Simulation summary

We ran N12 on Li_{Zn} in Mg5ZnGa2 in P6_3/mmc, no. 194 (site fraction 1/6) and found that its near-Fermi-level density of states (DOS, window half-width ≈ 0.4 eV) is 0.298 states/eV per atom.
We ran DFT (PBEsol) on Sc5Pd4Zn in P4/mmm, no. 123 and found that its near-Fermi-level density of states (DOS, window half-width ≈ 0.4 eV) is 0.756 states/eV per atom.
We ran BEEF-vdW on the CdVO3(100) surface in Pnma, no. 62 (film thickness 7.1 Å) (remark: doubtful: it includes the strain energy of another functional's geometry) and found that its surface formation energy is 0.68 J/m2.
When the HfGeSe(100) surface in P4/nmm, no. 129 (film thickness 7.4 Å) is calculated with r2SCAN+D3(BJ)-ATM, the E_vac − E_VBM is 4.63 eV.
When W_{V} in a sheet of PtV2S6 (site fraction 1/6) is calculated with r2SCAN meta-GGA, the workfunction is 5.37 eV.
When Sc4Pt2AgZn in R-3m, no. 166 is calculated with HSE06 hybrid DFT, the near-Fermi-level density of states (DOS, window half-width ≈ 0.2 eV) is 0.464 states/eV per atom.
We ran DFT (PBEsol) on W_{Sc} (next to 3 Si and 3 Te) in Sc8Si3Te4Se in R-3m, no. 166 (site fraction 1/16) and found that its near-Fermi-level density of states (DOS, window half-width ≈ 0.4 eV) is 0.411 states/eV per atom.
We ran HSEsol on Te_{As} (3-fold site) in Ba2PtAs2 in C2/m, no. 12 (site fraction 1/12) and found that its near-Fermi-level density of states (DOS, window half-width ≈ 0.4 eV) is 0.247 states/eV per atom.
We ran AM05+U on GdNi2Pd2In in Imm2, no. 44 and found that its near-Fermi-level density of states (DOS, window half-width ≈ 0.4 eV) is 0.660 states/eV per atom, its spin polarization ratio near the Fermi energy is 6.75 % and its maximum site-projected spin moment is 6.921 μ_B.
When the NbMo4(100) surface in I4/m, no. 87 (film thickness 10.6 Å) is calculated with HSE06 hybrid DFT (remark: doubtful: it includes the strain energy of another functional's geometry), the surface formation energy is 3.46 J/m2.
We ran r2SCAN meta-GGA on V_{Pb}^{0} (9-fold site) in Sr5Pb3F in Fmmm, no. 69 (36-atom host supercell) and found that its mean outward NN displacement Δr around the defect is 0.039 Å and its max. displacement of host atoms is 0.276 Å.
We ran HSE06 hybrid DFT on RbInS2 in R-3m, no. 166 and found that its unit-cell parameter a is 6.800 Å, its cell parameter along the b axis is 3.926 Å, its lattice parameter c is 7.920 Å, its density is 4.335 g/cm^3, its avg. NN distance r_NN is 2.823 Å and its S–neighbour distance averaged over the 3 closest atoms is 2.666 Å.
When V_{Zr}^{0} in a sheet of zirconium tetrafluoride (40-atom host supercell) is calculated with optB88-vdW, the total spin moment m_s of the cell is 4 μ_B and the maximum site-projected spin moment is 0.496 μ_B.
When ScZrRuIr in F-43m is calculated with DFT (PBEsol), the near-Fermi-level density of states (DOS, window half-width ≈ 0.2 eV) is 0.255 states/eV per atom, the Hill shear modulus is 85.41 GPa, the Hill-averaged Young's modulus is 223.0 GPa, the second-order elastic constant C11 is 314.8 GPa, the second-order elastic constant C12 is 129.5 GPa and the second-order elastic constant C44 is 80.89 GPa.
When CaTiIr2Ge in I-4m2, no. 119 is calculated with r2SCAN+D3(BJ)+SOC, the near-Fermi-level density of states (DOS, window half-width ≈ 0.2 eV) is 0.583 states/eV per atom.
We ran PET-MAD-S 1.6 (machine-learned potential) on the (110) surface of ScAu in Pm-3m (4.7 Å film) and found that its surface formation energy is 1.20 J/m2.